Calculated properties

* VMn3In2C2 (space group P3m1, No. 156): DFT (LDA) magnetic moment 0.8 μB/atom
* TaMn3S8 (space group R-3m, No. 166): r2SCAN+rVV10 magnetic moment 0.8 μB/atom
* CoNiB (space group Fmmm, No. 69): DFT (r2SCAN) magnetic moment 0.5 μB/atom
* Ti2GaAl (space group Fm-3m, No. 225), with the lattice vectors of Sc2GaAl: DFT (LDA) magnetic moment 0.0 μB/atom
* TiFe2Co2Au (space group Imm2), -1% biaxial strain in the (001) plane: DFT-PBEsol (remark: doubtful) magnetic moment 1.0 μB/atom
* CaRuNiO6 (space group P312): LDA+U magnetic moment 0.2 μB/atom
* WCo3AlCu (space group I4/mmm, No. 139): hybrid DFT (HSE06) (remark: doubtful: it relaxed to a cell whose proportions differ from the given one's by over 8%) magnetic moment 0.9 μB/atom
* DyRuSi3 (space group I4mm, No. 107): HSE12s magnetic moment 1.0 μB/atom